First-principles data

formula & space group & system & method & remark & result & observed \\
\hline
YSc3Al2N6 & Pmm2 & - & DFT-PBEsol & - & theoretical density 4.596 g cm⁻³; mean nearest-neighbor separation 2.138 Å; unit cell dimension a 3.100 Å; lattice parameter b 4.529 Å; c lattice constant 9.310 Å; mean separation ⟨d⟩ between aluminum and its 6 closest neighbors 2.161 Å & - \\
selenium & Pm-3m & - & DFT-PBEsol & - & bulk modulus 83 GPa & Se (phase not stated): bulk modulus = 9.1 GPa (measurement temperature between 1 and 300 K) \\
PtPd3Ni2Si3 & Amm2 & (010) face, 10.6 Å film & DFT-PBEsol & - & specific surface energy 2.14 J/m2 & - \\
WC-type niobium nitride & - & (11-20) face, 5.9 Å film & DFT (LDA) & doubtful: it includes the strain energy of another functional's geometry & specific surface energy 3.26 J/m2 & - \\
Ti2Ga & P63/mmc & (10-10) face, 15.5 Å film & rVV10 & - & electron work function 4.08 eV & - \\
ordered ZnS0.5Se0.5 & P3m1 & (11-20) face, 3.9 Å film & PET-OMAD-S (machine-learned potential) & - & specific surface energy 0.34 J/m2 & - \\
Tl2CdSnTe4 & I-42m & (100) surface, 8.7 Å film & DFT-PBE & - & mean nearest-neighbor separation 2.986 Å; slab thickness between the outermost nuclei 7.489 Å; smallest interatomic separation 2.780 Å & - \\
B2CTe & R3m & - & PET-OMat-S (machine-learned potential) & doubtful: it includes the strain energy of another functional's geometry & ΔH_f 0.74 eV atom⁻¹ & - \\